Relaxed structures from a DFT study of Hf(CH3O)(MeCp)(CH3) adsorbed on Hf/N-terminated HfN(100)

They can include metastable forms and reference structures, such as a clean host or a free molecule. Learned potentials proposed many of the starting structures, and made any amorphous part.

A slab (C8H13Hf61N60O), relaxed in rev-vdW-DF2 with the first 60 atoms held:
143
Lattice="13.205 0 0 -6.2141 11.6514 0 0 0 25" pbc="T T F"
N 0.01 0 6
Hf 8.166 0.388 6
N 3.117 0.777 6
Hf 11.273 1.165 6
N 6.224 1.554 6
Hf 1.175 1.942 6
N 9.331 2.33 6
Hf 4.282 2.719 6
N -0.767 3.107 6
Hf 7.389 3.495 6
N 2.34 3.884 6
Hf 10.496 4.272 6
N 5.447 4.661 6
Hf 0.398 5.049 6
N 8.554 5.437 6
Hf 3.505 5.826 6
N -1.544 6.214 6
Hf 6.613 6.603 6
N 1.563 6.991 6
Hf -3.485 7.379 6
N 4.671 7.768 6
Hf -0.378 8.156 6
N 7.778 8.544 6
Hf 2.729 8.933 6
N -2.32 9.321 6
Hf 5.836 9.71 6
N 0.787 10.098 6
Hf -4.262 10.486 6
N 3.894 10.875 6
Hf -1.155 11.263 6
Hf 0.01 0 8.265
N 8.166 0.388 8.265
Hf 3.117 0.777 8.265
N 11.273 1.165 8.265
Hf 6.224 1.554 8.265
N 1.175 1.942 8.265
Hf 9.331 2.33 8.265
N 4.282 2.719 8.265
Hf -0.767 3.107 8.265
N 7.389 3.495 8.265
Hf 2.34 3.884 8.265
N 10.496 4.272 8.265
Hf 5.447 4.661 8.265
N 0.398 5.049 8.265
Hf 8.554 5.437 8.265
N 3.505 5.826 8.265
Hf -1.544 6.214 8.265
N 6.613 6.603 8.265
Hf 1.563 6.991 8.265
N -3.485 7.379 8.265
Hf 4.671 7.768 8.265
N -0.378 8.156 8.265
Hf 7.778 8.544 8.265
N 2.729 8.933 8.265
Hf -2.32 9.321 8.265
N 5.836 9.71 8.265
Hf 0.787 10.098 8.265
N -4.262 10.486 8.265
Hf 3.894 10.875 8.265
N -1.155 11.263 8.265
Hf 8.166 0.386 10.527
Hf 11.274 1.171 10.528
Hf 1.174 1.954 10.525
Hf 4.267 2.722 10.529
Hf 7.385 3.49 10.525
Hf 10.502 4.274 10.521
Hf 3.486 5.816 10.525
Hf 6.61 6.603 10.528
Hf -3.486 7.374 10.535
Hf -0.379 8.145 10.52
Hf 2.72 8.922 10.528
Hf 5.834 9.71 10.529
Hf -4.267 10.48 10.527
Hf -1.156 11.263 10.527
N 0.011 0.005 10.572
N 3.11 0.776 10.565
N 6.217 1.554 10.568
N 9.331 2.333 10.563
N -0.759 3.116 10.597
N 2.34 3.88 10.58
N 5.437 4.66 10.571
Hf 0.407 5.051 10.629
N 8.553 5.432 10.562
N -1.536 6.212 10.591
N 1.564 6.996 10.565
N 4.663 7.761 10.566
N 7.775 8.542 10.566
N -2.318 9.316 10.572
N 0.784 10.092 10.565
N 3.892 10.87 10.571
Hf 3.117 0.756 12.708
Hf 6.224 1.546 12.717
Hf 9.307 2.323 12.712
Hf 5.456 4.66 12.711
Hf 8.531 5.429 12.708
Hf 4.684 7.769 12.71
Hf 7.772 8.538 12.721
Hf -2.329 9.328 12.717
Hf 0.778 10.113 12.711
Hf 3.891 10.878 12.719
Hf -6.204 11.634 12.722
N 1.174 1.907 12.81
N 4.298 2.701 12.814
Hf -0.805 3.071 12.788
N 10.458 4.259 12.806
N 0.417 5.058 12.81
N 3.521 5.826 12.819
Hf -1.594 6.217 12.791
Hf 1.572 7.02 12.839
N -0.395 8.179 12.799
N 2.734 8.947 12.832
N 8.162 0.383 12.862
N 11.264 1.159 12.868
N 7.379 3.489 12.857
Hf 2.341 3.858 12.856
N 6.603 6.6 12.863
N -3.499 7.378 12.869
N 5.829 9.707 12.859
N -4.27 10.481 12.86
N -1.16 11.259 12.862
H 3.139 3.335 14.852
Hf 0.366 5.087 15.027
O 1.468 6.885 14.986
H -2.771 5.886 15.293
C 2.247 3.771 15.376
H 11.014 3.249 15.572
C -1.915 5.475 15.835
H 2.353 8.556 15.831
H 1.85 2.906 15.935
H 3.342 7.06 15.866
H -0.925 8.21 15.935
C -1.636 4.072 16.02
C 2.316 7.462 15.965
H 2.72 4.447 16.118
C -1.089 6.211 16.744
C -1.098 7.701 16.9
C -0.618 3.966 17.008
H 1.949 7.231 16.979
H -2.071 8.047 17.283
H -0.179 3.04 17.372
C -0.284 5.279 17.451
H -0.323 8.038 17.602
H 0.453 5.526 18.212

A slab (C8H13Hf61N60O), relaxed in rev-vdW-DF2 with the first 60 atoms held:
143
Lattice="13.205 0 0 -6.2141 11.6514 0 0 0 25" pbc="T T F"
N 0.01 0 6
Hf 8.166 0.388 6
N 3.117 0.777 6
Hf 11.273 1.165 6
N 6.224 1.554 6
Hf 1.175 1.942 6
N 9.331 2.33 6
Hf 4.282 2.719 6
N -0.767 3.107 6
Hf 7.389 3.495 6
N 2.34 3.884 6
Hf 10.496 4.272 6
N 5.447 4.661 6
Hf 0.398 5.049 6
N 8.554 5.437 6
Hf 3.505 5.826 6
N -1.544 6.214 6
Hf 6.613 6.603 6
N 1.563 6.991 6
Hf -3.485 7.379 6
N 4.671 7.768 6
Hf -0.378 8.156 6
N 7.778 8.544 6
Hf 2.729 8.933 6
N -2.32 9.321 6
Hf 5.836 9.71 6
N 0.787 10.098 6
Hf -4.262 10.486 6
N 3.894 10.875 6
Hf -1.155 11.263 6
Hf 0.01 0 8.265
N 8.166 0.388 8.265
Hf 3.117 0.777 8.265
N 11.273 1.165 8.265
Hf 6.224 1.554 8.265
N 1.175 1.942 8.265
Hf 9.331 2.33 8.265
N 4.282 2.719 8.265
Hf -0.767 3.107 8.265
N 7.389 3.495 8.265
Hf 2.34 3.884 8.265
N 10.496 4.272 8.265
Hf 5.447 4.661 8.265
N 0.398 5.049 8.265
Hf 8.554 5.437 8.265
N 3.505 5.826 8.265
Hf -1.544 6.214 8.265
N 6.613 6.603 8.265
Hf 1.563 6.991 8.265
N -3.485 7.379 8.265
Hf 4.671 7.768 8.265
N -0.378 8.156 8.265
Hf 7.778 8.544 8.265
N 2.729 8.933 8.265
Hf -2.32 9.321 8.265
N 5.836 9.71 8.265
Hf 0.787 10.098 8.265
N -4.262 10.486 8.265
Hf 3.894 10.875 8.265
N -1.155 11.263 8.265
Hf 8.188 0.391 10.524
Hf 1.169 1.939 10.521
Hf 4.286 2.722 10.525
Hf 7.401 3.491 10.527
Hf 10.501 4.261 10.522
Hf 0.399 5.041 10.53
Hf 3.507 5.826 10.528
Hf 6.615 6.603 10.526
Hf -3.483 7.385 10.527
Hf -0.377 8.156 10.529
Hf 2.74 8.945 10.529
Hf 5.833 9.721 10.524
Hf -4.263 10.489 10.532
Hf -1.153 11.261 10.528
N 0.002 0.003 10.6
N 3.117 0.78 10.565
Hf 11.265 1.164 10.63
N 6.234 1.551 10.565
N 9.325 2.337 10.564
N -0.772 3.099 10.589
N 2.341 3.88 10.561
N 5.454 4.66 10.566
N 8.561 5.436 10.566
N -1.544 6.209 10.572
N 1.565 6.995 10.575
N 4.674 7.773 10.564
N 7.774 8.549 10.571
N -2.317 9.322 10.562
N 0.795 10.104 10.572
N 3.897 10.875 10.581
Hf 3.139 0.779 12.713
Hf 6.214 1.551 12.706
Hf 2.369 3.887 12.709
Hf 5.45 4.663 12.715
Hf 8.554 5.454 12.71
Hf -1.544 6.231 12.716
Hf 1.568 6.984 12.72
Hf 4.682 7.748 12.709
Hf 7.787 8.536 12.721
Hf -2.319 9.326 12.719
Hf 0.773 10.094 12.713
N 8.152 0.379 12.818
N 11.252 1.161 12.81
N 1.216 1.95 12.806
Hf 9.309 2.354 12.835
Hf -0.725 3.133 12.794
N 7.379 3.506 12.832
N 10.5 4.303 12.8
N 2.721 8.912 12.816
N 5.852 9.682 12.808
Hf -6.154 11.637 12.792
N 4.293 2.721 12.859
N 0.41 5.056 12.861
N 3.511 5.829 12.86
N 6.618 6.603 12.861
N -3.477 7.381 12.861
N -0.371 8.156 12.857
N -4.251 10.486 12.874
Hf 3.906 10.852 12.857
N -1.146 11.262 12.864
H 3.518 9.989 14.869
Hf 11.28 1.228 15.025
O 9.441 2.269 14.974
H 0.373 3.532 15.232
C 4.063 10.82 15.391
H 1.194 0.975 15.618
H 7.74 1.425 15.819
C -0.17 2.763 15.792
H 7.8 3.219 15.801
H -2.401 4.625 15.781
C 8.401 2.305 15.937
H 4.848 10.277 15.948
C 0.3 1.423 16.046
H 3.315 11.163 16.136
C -1.266 3.019 16.677
C -2.015 4.314 16.767
C 12.667 0.859 17.046
H 8.818 2.291 16.958
H -1.358 5.118 17.136
C 11.708 1.84 17.432
H 10.336 4.238 17.455
H 6.54 11.507 17.458
H 10.937 1.714 18.191

A slab (C8H13Hf61N60O), relaxed in rev-vdW-DF2 with the first 60 atoms held:
143
Lattice="13.205 0 0 -6.2141 11.6514 0 0 0 25" pbc="T T F"
N 0.01 0 6
Hf 8.166 0.388 6
N 3.117 0.777 6
Hf 11.273 1.165 6
N 6.224 1.554 6
Hf 1.175 1.942 6
N 9.331 2.33 6
Hf 4.282 2.719 6
N -0.767 3.107 6
Hf 7.389 3.495 6
N 2.34 3.884 6
Hf 10.496 4.272 6
N 5.447 4.661 6
Hf 0.398 5.049 6
N 8.554 5.437 6
Hf 3.505 5.826 6
N -1.544 6.214 6
Hf 6.613 6.603 6
N 1.563 6.991 6
Hf -3.485 7.379 6
N 4.671 7.768 6
Hf -0.378 8.156 6
N 7.778 8.544 6
Hf 2.729 8.933 6
N -2.32 9.321 6
Hf 5.836 9.71 6
N 0.787 10.098 6
Hf -4.262 10.486 6
N 3.894 10.875 6
Hf -1.155 11.263 6
Hf 0.01 0 8.265
N 8.166 0.388 8.265
Hf 3.117 0.777 8.265
N 11.273 1.165 8.265
Hf 6.224 1.554 8.265
N 1.175 1.942 8.265
Hf 9.331 2.33 8.265
N 4.282 2.719 8.265
Hf -0.767 3.107 8.265
N 7.389 3.495 8.265
Hf 2.34 3.884 8.265
N 10.496 4.272 8.265
Hf 5.447 4.661 8.265
N 0.398 5.049 8.265
Hf 8.554 5.437 8.265
N 3.505 5.826 8.265
Hf -1.544 6.214 8.265
N 6.613 6.603 8.265
Hf 1.563 6.991 8.265
N -3.485 7.379 8.265
Hf 4.671 7.768 8.265
N -0.378 8.156 8.265
Hf 7.778 8.544 8.265
N 2.729 8.933 8.265
Hf -2.32 9.321 8.265
N 5.836 9.71 8.265
Hf 0.787 10.098 8.265
N -4.262 10.486 8.265
Hf 3.894 10.875 8.265
N -1.155 11.263 8.265
Hf 8.145 0.378 10.523
Hf 11.271 1.166 10.528
Hf 1.174 1.939 10.534
Hf 4.283 2.709 10.519
Hf 7.381 3.483 10.53
Hf 10.495 4.272 10.528
Hf 0.395 5.042 10.527
Hf 3.504 5.824 10.527
Hf 6.614 6.6 10.528
Hf -3.484 7.385 10.53
Hf -0.379 8.169 10.526
Hf 2.714 8.937 10.527
Hf 5.833 9.705 10.525
Hf -4.257 10.488 10.52
N 3.125 0.775 10.591
N 6.223 1.559 10.567
N 9.324 2.323 10.571
N -0.771 3.106 10.564
N 2.343 3.878 10.573
N 5.445 4.655 10.561
N 8.554 5.432 10.572
N -1.542 6.22 10.574
N 1.557 6.991 10.567
N 4.663 7.768 10.568
N 7.778 8.547 10.56
N -2.313 9.33 10.596
N 0.786 10.093 10.581
N 3.883 10.874 10.569
Hf -1.145 11.266 10.63
N -6.205 11.646 10.561
Hf 9.345 2.331 12.715
Hf -0.771 3.1 12.721
Hf 2.33 3.892 12.719
Hf 5.44 4.675 12.706
Hf 8.551 5.442 12.72
Hf -1.542 6.196 12.722
Hf 1.563 6.972 12.71
Hf 4.672 7.761 12.716
Hf 7.754 8.538 12.709
Hf 3.903 10.875 12.709
Hf 6.976 11.645 12.708
N 8.184 0.39 12.813
Hf 3.062 0.785 12.784
Hf 6.238 1.576 12.843
N 4.267 2.741 12.8
N 7.394 3.51 12.833
N -0.376 8.121 12.81
N 2.744 8.914 12.808
Hf -2.354 9.285 12.791
N -4.297 10.475 12.801
N -1.149 11.279 12.813
N 11.264 1.163 12.863
N 1.162 1.94 12.873
N 10.49 4.27 12.857
N 0.391 5.045 12.86
N 3.501 5.822 12.861
N 6.608 6.597 12.862
N -3.494 7.374 12.869
N 5.826 9.703 12.858
Hf 0.788 10.082 12.86
H 1.699 9.71 14.83
O 6.063 1.483 15.003
Hf -1.167 11.29 15.027
H 1.922 0.336 15.349
H -3.732 9.33 15.337
C 0.776 10.063 15.364
H 7.058 3.14 15.736
H 5.266 3.238 15.787
C -3.15 10.099 15.85
C -3.445 11.514 15.847
C 6.136 2.564 15.918
H 0.484 9.178 15.951
H 1.196 10.807 16.073
H -1.506 7.85 16.377
C 3.603 0.463 16.84
C -2.168 9.85 16.857
H 6.141 2.191 16.956
H 3.625 1.522 17.088
C -1.67 8.496 17.256
C -1.831 11.094 17.452
H -0.727 8.558 17.818
H -2.409 7.991 17.899
H -1.095 11.235 18.243

A slab (C8H13Hf61N60O), relaxed in rev-vdW-DF2 with the first 60 atoms held:
143
Lattice="13.205 0 0 -6.2141 11.6514 0 0 0 25" pbc="T T F"
N 0.01 0 6
Hf 8.166 0.388 6
N 3.117 0.777 6
Hf 11.273 1.165 6
N 6.224 1.554 6
Hf 1.175 1.942 6
N 9.331 2.33 6
Hf 4.282 2.719 6
N -0.767 3.107 6
Hf 7.389 3.495 6
N 2.34 3.884 6
Hf 10.496 4.272 6
N 5.447 4.661 6
Hf 0.398 5.049 6
N 8.554 5.437 6
Hf 3.505 5.826 6
N -1.544 6.214 6
Hf 6.613 6.603 6
N 1.563 6.991 6
Hf -3.485 7.379 6
N 4.671 7.768 6
Hf -0.378 8.156 6
N 7.778 8.544 6
Hf 2.729 8.933 6
N -2.32 9.321 6
Hf 5.836 9.71 6
N 0.787 10.098 6
Hf -4.262 10.486 6
N 3.894 10.875 6
Hf -1.155 11.263 6
Hf 0.01 0 8.265
N 8.166 0.388 8.265
Hf 3.117 0.777 8.265
N 11.273 1.165 8.265
Hf 6.224 1.554 8.265
N 1.175 1.942 8.265
Hf 9.331 2.33 8.265
N 4.282 2.719 8.265
Hf -0.767 3.107 8.265
N 7.389 3.495 8.265
Hf 2.34 3.884 8.265
N 10.496 4.272 8.265
Hf 5.447 4.661 8.265
N 0.398 5.049 8.265
Hf 8.554 5.437 8.265
N 3.505 5.826 8.265
Hf -1.544 6.214 8.265
N 6.613 6.603 8.265
Hf 1.563 6.991 8.265
N -3.485 7.379 8.265
Hf 4.671 7.768 8.265
N -0.378 8.156 8.265
Hf 7.778 8.544 8.265
N 2.729 8.933 8.265
Hf -2.32 9.321 8.265
N 5.836 9.71 8.265
Hf 0.787 10.098 8.265
N -4.262 10.486 8.265
Hf 3.894 10.875 8.265
N -1.155 11.263 8.265
Hf 8.151 0.393 10.527
Hf 11.27 1.161 10.525
Hf 1.181 1.944 10.521
Hf 7.369 3.485 10.523
Hf 10.494 4.274 10.528
Hf 0.397 5.046 10.535
Hf 3.506 5.817 10.52
Hf 6.605 6.591 10.53
Hf -3.486 7.38 10.528
Hf -0.382 8.15 10.527
Hf 2.728 8.932 10.527
Hf 5.837 9.708 10.528
Hf -4.261 10.493 10.53
Hf -1.156 11.276 10.526
N 0.011 0.003 10.561
N 3.125 0.786 10.597
N 6.224 1.55 10.581
N 9.321 2.33 10.57
Hf 4.292 2.722 10.63
N -0.768 3.103 10.561
N 2.348 3.883 10.59
N 5.447 4.667 10.565
N 8.547 5.43 10.57
N -1.547 6.213 10.565
N 1.566 6.986 10.572
N 4.668 7.762 10.561
N 7.777 8.54 10.572
N -2.319 9.327 10.573
N 0.78 10.099 10.567
N 3.887 10.876 10.568
Hf 9.34 2.331 12.71
Hf -0.791 3.101 12.708
Hf 8.569 5.439 12.714
Hf -1.548 6.208 12.721
Hf 1.554 7 12.718
Hf 4.663 7.783 12.707
Hf 7.775 8.55 12.719
Hf -2.319 9.304 12.723
Hf 0.787 10.08 12.71
Hf 3.895 10.868 12.716
Hf 6.977 11.646 12.709
N 8.182 0.371 12.81
Hf 3.084 0.741 12.79
N 1.14 1.932 12.803
N 4.29 2.735 12.813
N 7.408 3.497 12.813
Hf 2.285 3.893 12.787
Hf 5.463 4.686 12.838
N 3.491 5.849 12.801
N 6.618 6.618 12.832
N -1.153 11.229 12.81
N 11.263 1.159 12.858
Hf 6.224 1.536 12.861
N 10.488 4.271 12.863
N 0.384 5.048 12.871
N -3.492 7.378 12.857
N -0.385 8.152 12.86
N 2.724 8.93 12.861
N 5.832 9.705 12.863
N -4.27 10.482 12.87
H 7.094 1.106 14.839
Hf 4.267 2.763 15.026
O 5.309 4.589 14.997
H 1.15 3.541 15.315
H 1.665 0.875 15.378
C 6.186 1.499 15.372
H 6.387 6.19 15.738
C 1.992 3.066 15.823
H 4.605 6.372 15.807
C 2.252 1.645 15.879
C 5.441 5.655 15.922
H 5.858 0.625 15.957
H 6.636 2.224 16.082
H -2.382 11.027 16.486
C 2.832 3.679 16.804
C 3.227 1.408 16.895
H 2.879 4.746 17.014
H 5.438 5.272 16.956
C 3.698 0.059 17.341
C 3.589 2.665 17.451
H 4.651 0.12 17.886
H -3.257 11.25 18.015
H 4.324 2.815 18.241
